DFT results

At the Stillinger-Weber (force field) level, Cd5ZnS2Se4 (P3m1) shows a Hill shear modulus of 33.59 GPa, a Hill Young's modulus EH of 84.51 GPa, an elastic stiffness coefficient c11 of 109.1 GPa, an elastic stiffness coefficient c12 of 37.31 GPa, an elastic stiffness coefficient c13 of 31.64 GPa and an elastic stiffness coefficient c33 of 105.1 GPa.

According to SevenNet-0+D3(BJ) (machine-learned potential), Al5AsSb4 (Imm2) has a Hill shear modulus of 19.43 GPa, a Hill Young's modulus EH of 52.42 GPa, a Poisson's ratio (Hill) of 0.349, a calculated Vickers hardness (empirical relation) of 2.934 GPa, an isotropic aggregate VP of 4.476 km s⁻¹ and a polycrystalline shear wave velocity of 2.155 km s⁻¹.

At the DFT-PBE level, Ca2Sb (I4/mmm) (on the lattice of Ca2Bi) (remark: doubtful) shows a Hill shear modulus of 22.99 GPa, a Hill Young's modulus EH of 54.25 GPa, an elastic stiffness coefficient c11 of 52.09 GPa, an elastic stiffness coefficient c12 of 11.43 GPa, an elastic stiffness coefficient c13 of 14.06 GPa and an elastic stiffness coefficient c33 of 75.05 GPa.

According to SevenNet-l3i5 (machine-learned potential), ordered Mg2Ge0.5Si0.5O4 (P3m1) has a Hill shear modulus of 59.93 GPa, a Hill Young's modulus EH of 152.5 GPa, an elastic stiffness coefficient c11 of 163.5 GPa, an elastic stiffness coefficient c12 of 75.30 GPa, an elastic stiffness coefficient c13 of 60.71 GPa and an elastic stiffness coefficient c33 of 314.8 GPa.